DFT results

LuAuGe (P63mc), after r2SCAN structural relaxation; DFT-HSE06; resistivity–mean free path product for transport along a, constant-λ approximation 113 ×10⁻¹⁶ Ω m²; ρ₀λ product along c (constant mean free path approximation) 238 ×10⁻¹⁶ Ω m²; ratio λ/⟨σ⟩ of mean free path to direction-averaged conductivity (constant λ) 137 ×10⁻¹⁶ Ω m²
amorphous indium gallium zinc oxide with an atomic ratio of In:Ga:Zn = 10:1:1, In atom (with a share of the trapped electrons; neighbours O at 2.16, 2.23, 2.33 and 2.64 Å; nearest metal In at 3.03 Å; 3.27 Å from the defect) at an O vacancy holding one H (charge -1; as H on metal; the missing O was bonded to 2 In and 1 Ga; nearest metals Ga at 2.0 Å, In at 2.7 Å, In at 3.0 Å, In at 3.1 Å and In at 3.4 Å); DFT-r2SCAN (remark: not checked against measurements; a learned potential made the glass; it may ionize in a larger cell; metals trap two of the electrons, and in HSE06 such forms are almost never as stable as charge +1; includes a lasting rearrangement of the glass; without the cell's charged background, about 0.2 eV higher per unit of positive charge; with the core hole its sign may differ); initial-state ΔBE(In 1s) vs. the In mean in the defect-free film 0.48 eV; initial-state chemical shift of the In 1s XPS binding energy from the same atom's defect-free value 0.62 eV
H substituting for one Si atom at a depth of 2.5 Å in Ni/Si-terminated NiSi(111), axes b < a < c, H sits at the side of the vacancy, whose formation is included; rev-vdW-DF2; vertical position of H above the clean surface's outermost atoms -3.00 Å; off-site relaxation distance of hydrogen 1.01 Å; nearest-neighbor H–Ni distance 1.66 Å; atoms-in-molecules (AIM) charge of hydrogen -0.19 e; largest shift in a host atom's position 0.57 Å
amorphous HfO2 surface with an OH density of 6.7 nm⁻², reaction O-H* + HfCp2Cl2 → O-Hf(C5H5)Cl2* + CpH (HfCp2Cl2 = dichlorobis(cyclopentadienyl)hafnium) at a full inhibitor layer of aniline (bound by aniline + OH* → C6H6N* + H2O; 4.2 per nm²), surface cell area 1.19 nm², p = 10 Pa; transition-state theory on rev-vdW-DF2//r²SCAN+rVV10 (remark: not checked against measurements; from a constrained structure, not a true saddle; one patch of a glass that a learned potential made; the final products' energy is unknown; with estimated vibrations); log10(r_net / s⁻¹) per site at 150 °C, competing reactions neglected -63.8; log10(r_net / s⁻¹) per site at 250 °C, competing reactions neglected -52.1; log10(r_net / s⁻¹) per site at 350 °C, competing reactions neglected -44.0
hexagonal La2O3 (P-3m1), interstitial H, charge 0, spin 1/2, about D3d symmetry, nucleus: La with 7 O at 2.37 to 2.74 Å and 1 H at 2.74 Å, 2.74 Å from the atom with the most spin, mean of 6 alike; DD-PBE0 on HSE06 geometries (remark: this charge is never the stable one; the isotropic part lacks core polarization); ¹³⁹La isotropic hyperfine coupling constant -18.8 MHz; b(¹³⁹La) (A∥ = a_iso + 2b) 0.48 MHz
otherwise H-covered Si(001) with a (2×1) reconstruction, reaction GeCl4(g) → GeCl3* + Cl* (dissociative adsorption) at the two atoms of one dimer (bare Si and bare Si), periodic surface cell, 2.36 nm²; r²SCAN+rVV10 (remark: not checked against measurements); energy of adsorption before reaction, with negative values for bound states -0.40 eV; reaction energy relative to the separated reactants -3.30 eV
six-coordinate site of α-AlF3(01-12), ligand transfer F* + SiCl4 → Cl* + SiFCl3, which hands Cl to a top Al atom (originally bonded to 6 F; already with 1 Cl in place of as many F), 1.92 nm^2 surface supercell; rev-vdW-DF2//r²SCAN+rVV10 (remark: r2SCAN+rVV10 missed its lab check on barriers; the product has a lower form); overall barrier height with desorption, max(E_j − E_i) for state j after state i 1.97 eV
PSG with a 1:8 P:Si atomic ratio (modeled as Si32P4O74), reaction P-O + H2 → P-H + H-O of one molecule with one P-O bond, one 1.58 Å bond screened for low product energy, nearest neighbours 4 O for the attacked P and 1 P plus 1 Si for the leaving O, whose bond angle is 147°; transition-state theory on r²SCAN+rVV10 (remark: not checked against measurements; the glass is a bond-switching model; the highest of 2 saddles; the H passes by way of another atom; a higher saddle may lie on the way; no tunnelling or back reaction); log10 prefactor (s⁻¹, incl. ZPE term, 900 °C) 11.6
Cu (Fm-3m), cleavage through a sheet of Te on Cu sites in the (111) plane, 4.52 Te per nm² or 1 per 4 primitive cells of the plane, neutral cell, cut between atomic planes 2.06 Å apart; PBEsol on rescaled r²SCAN geometries (remark: not checked against measurements); change in unrelaxed cleavage energy per Te atom with respect to the pristine crystal -1.77 eV; maximum traction under rigid separation (estimated at the r2SCAN peak-traction opening) 15.1 GPa; estimated change in peak cohesive stress (σ_max − σ_max,pure)/σ_max,pure at the r2SCAN peak-traction opening -36.2 %
a-InGaZnO4 at a low density of 4.75 g/cm³, O atom (bonded to 1 In, 1 Ga and 2 Zn; 3.44 Å from the defect) at an O vacancy holding one H (charge +1; as H on metal; the missing O was bonded to 2 In and 1 Ga; nearest metals Ga at 1.9 Å, In at 2.4 Å, In at 2.9 Å, Zn at 3.3 Å and Zn at 4.0 Å); LAK on r²SCAN geometries (remark: such values missed their lab check; a learned potential made the glass); ¹⁷O C_Q -1.66 MHz
a-Si:H with 10 at.% H (H12Si108 model), reaction Si-Si + HF → Si-F + H-Si of one molecule with one Si-Si bond, min. found across such bonds; rev-vdW-DF2 on r²SCAN+rVV10 geometries (remark: the same calculation in r2SCAN+rVV10 missed its lab check on reaction energies; a learned potential made the glass; some cells of the glass have a lower form); reaction energy relative to the gas-phase molecule and the pristine glass (negative = exothermic) -2.05 eV
C (carbon) (Fd-3m), Ni hopping between interstitial positions, path: the lowest for long-range travel, charge 0; DFT-r2SCAN; activation energy for migration 0.42 eV
V (vanadium metal) (Im-3m), interstitial C, ground-state site, C–V coordination number 6, carbon uptake from CH4 with H2 evolution; r²SCAN+rVV10 on rescaled r²SCAN geometries (remark: the same calculation in r2SCAN missed its lab check on heats of solution; run without spin, though r2SCAN would give the crystal moments); solution energy E_sol excluding zero-point energy -0.02 eV; E_sol incl. r2SCAN ZPE -0.57 eV
rutile-type TiO2, (101) film at -2% biaxial strain, space group P21/c, the ideal rutile cell's axes, single domain at 0 K and fixed strain; DFT (LDA) (remark: the same calculation in r2SCAN+rVV10 missed its lab check; functionals disagree over twofold along one direction; undoped rutile TiO2 comes out much too soft); lowest principal value of the static dielectric constant κ 134; middle eigenvalue of the static dielectric tensor 139; static dielectric constant κ along the highest-permittivity principal axis 243
loss of one Br atom from adsorbed AlBr3 to the surface, forming AlBr2* and Br*, on Al-terminated Al3Ta(110); RPBE//rev-vdW-DF2 (remark: this method puts whole depositions too far uphill); reaction energy at infinite separation of the adsorbed species 0.22 eV
HfZrO4 (hafnium zirconate) (Pc), defect pair of interstitial H and a substitutional Al impurity at the Hf site, polar orthorhombic phase, Hf and Zr in alternate (001) planes, charge 0, atom: O with 1 H at 0.98 Å, 1 Al at 1.97 Å, 1 Hf at 2.42 Å and 1 Zr at 2.43 Å, 1.0 Å from the defect; PBEsol ΔSCF on r²SCAN geometries (remark: such values missed their lab check); O 1s binding energy shift with respect to the corresponding site in the pristine bulk 1.63 eV; ΔE_B(O 1s) relative to the perfect-crystal O site average 1.40 eV